Simulation summary

At the GW (G0W0@r2SCAN) level, K5Li3O4 (space group P-43m) shows a calculated E$_{gap}$ of 3.62 eV.